Calculated properties

We ran rVV10 on SnPbO2 [Cm] and found that its mean distance from the Pb site to its 2 nearest neighbours is 2.315 Å.